compound  theory  remark  minimum energy thermochemically required for the reaction at 0 K [eV]
the gas-phase dissociative ionization e⁻ + ZrCl(NH2)3 → ZrCl(NH2)2⁺ + NH2 + 2 e⁻  ωB97M-V//ωB97X-D3(BJ)  not checked against measurements  10.69
gas-phase dissociative ionization e⁻ + InMe(SiH3) → In(SiH3)⁺ + CH3 + 2 e⁻  PBE0-D3(BJ)//ωB97X-D3(BJ)  not checked against measurements  8.36
dissociative electron attachment to gas-phase SiCl₂Br₂ yielding SiCl₂Br⁻ + Br  r2SCAN-D4//ωB97X-D3(BJ)  not checked against measurements  0.99
gas-phase dissociative electron attachment e⁻ + MoOCl(OiPr) → MoOCl⁻ + OiPr  B2GP-PLYP-D3(BJ)//ωB97X-D3(BJ)  not checked against measurements; a ground state's spin is unsure  2.91
dissociative electron ionisation of an isolated MoOFCl molecule into MoFCl⁺, atomic oxygen and 2 outgoing electrons  r2SCAN-D4//ωB97X-D3(BJ)  not checked against measurements  15.48
dissociative electron attachment to gas-phase SbHBr₂ yielding SbHBr⁻ + Br  CCSD(T)//ωB97X-D3(BJ)  not checked against measurements  0.96
loss of a neutral P atom on electron ionization of gaseous P(SH) to leave SH⁺ and 2 free electrons  CCSD(T)//ωB97X-D3(BJ)  not checked against measurements; a ground state's spin is unsure  12.93
dissociative electron ionisation of an isolated WCl₅(OH₂) molecule into WCl₄(OH₂)⁺, atomic chlorine and 2 outgoing electrons  r2SCAN-D4//ωB97X-D3(BJ)  not checked against measurements  10.40
e + Al(SH)₃ → SH + Al(SH)₂+ + 2e (dissociative ionization, gas phase)  r2SCAN-D4//ωB97X-D3(BJ)  not checked against measurements  11.10
the gas-phase ion-pair formation e⁻ + IrCl2Br → IrCl2⁺ + Br⁻ + e⁻  r2SCAN-D4//ωB97X-D3(BJ)  not checked against measurements  8.68
the gas-phase ion-pair formation e⁻ + As(vinyl)3 → As(vinyl)2⁺ + C2H3⁻ + e⁻  B2GP-PLYP-D3(BJ)//ωB97X-D3(BJ)  not checked against measurements  9.56
dissociative electron ionisation of an isolated FeBr(CO)₂ molecule into Fe(CO)₂⁺, atomic bromine and 2 outgoing electrons  ωB97M-V//ωB97X-D3(BJ)  not checked against measurements; a ground state's spin is unsure  9.94
electron-induced heterolytic dissociation MnBr(CO)₅ → MnBr(CO)₄⁻ + CO⁺ in the gas phase  PBE0-D3(BJ)//ωB97X-D3(BJ)  not checked against measurements  12.77
the gas-phase ion-pair formation e⁻ + InMeF2 → InF2⁻ + CH3⁺ + e⁻  PBE0-D3(BJ)//ωB97X-D3(BJ)  not checked against measurements  9.55
the gas-phase dissociative ionization e⁻ + Hf(NMe2)(OH)3 → Hf(NMe2)(OH)2 + OH⁺ + 2 e⁻  ωB97M-V//ωB97X-D3(BJ)  not checked against measurements  18.63
gas-phase dissociative ionization e⁻ + AsH(OMe) → As(OMe) + H⁺ + 2 e⁻  r2SCAN-D4//ωB97X-D3(BJ)  not checked against measurements  16.44
gas-phase dissociative electron attachment e⁻ + Si(NMe2)3(OH) → Si(NMe2)2(OH)⁻ + NMe2  ωB97M-V//ωB97X-D3(BJ)  not checked against measurements  3.15
dissociative electron attachment to gas-phase RuOF yielding RuF⁻ + O  B2GP-PLYP-D3(BJ)//ωB97X-D3(BJ)  not checked against measurements; a ground state's spin is unsure; spin-contaminated  4.03
the gas-phase dissociative electron attachment e⁻ + MnOF → MnF⁻ + O  B2GP-PLYP-D3(BJ)//ωB97X-D3(BJ)  not checked against measurements  2.62
gas-phase ion-pair formation e⁻ + Si(OMe)2 → Si(OMe)⁺ + OCH3⁻ + e⁻  r2SCAN-D4//ωB97X-D3(BJ)  not checked against measurements  9.51
e + RuCl₂(CO)₃ → CO + RuCl₂(CO)₂+ + 2e (dissociative ionization, gas phase)  r2SCAN-D4//ωB97X-D3(BJ)  not checked against measurements; a ground state's spin is unsure  10.78
gas-phase dissociative ionization e⁻ + SnMe(NH2)3 → SnMe(NH2)2⁺ + NH2 + 2 e⁻  CCSD(T)//ωB97X-D3(BJ)  not checked against measurements  9.55
gas-phase electron-impact dissociative ionization AgF₂ + e⁻ → F⁺ + AgF + 2e⁻  PBE0-D3(BJ)//ωB97X-D3(BJ)  not checked against measurements  19.48
e + Hf(SH)₄ → SH + Hf(SH)₃+ + 2e (dissociative ionization, gas phase)  ωB97M-V//ωB97X-D3(BJ)  not checked against measurements  11.11
gas-phase dissociative electron attachment e⁻ + ZrCl4(OMe2) → ZrCl4⁻ + Me2O  ωB97M-V//ωB97X-D3(BJ)  not checked against measurements  -0.93
the gas-phase dissociative ionization e⁻ + SnEt3 → SnEt2⁺ + C2H5 + 2 e⁻  B2GP-PLYP-D3(BJ)//ωB97X-D3(BJ)  not checked against measurements  8.82
gas-phase dissociative electron attachment e⁻ + Hf(OMe)4(NHMe2) → Hf(OMe)4⁻ + HNMe2  r2SCAN-D4//ωB97X-D3(BJ)  not checked against measurements  1.37
gas-phase dissociative ionization e⁻ + V(O)Me2 → V(O)Me + CH3⁺ + 2 e⁻  B2GP-PLYP-D3(BJ)//ωB97X-D3(BJ)  not checked against measurements  12.41
gas-phase dissociative ionization e⁻ + Zr(MeCp)2(OMe) → Zr(MeCp)2 + OCH3⁺ (rearranged) + 2 e⁻  B2GP-PLYP-D3(BJ)//ωB97X-D3(BJ)  not checked against measurements  12.11
dissociative electron attachment to gas-phase AlH(NiPr₂) producing AlH⁻ and NiPr₂  PBE0-D3(BJ)//ωB97X-D3(BJ)  not checked against measurements  2.13
gas-phase dissociative electron attachment e⁻ + SiMeEt → SiEt⁻ + CH3  ωB97M-V//ωB97X-D3(BJ)  not checked against measurements  2.47
gas-phase dissociative ionization e⁻ + GeMe3(NHMe) → GeMe2(NHMe) + CH3⁺ + 2 e⁻  ωB97M-V//ωB97X-D3(BJ)  not checked against measurements  13.05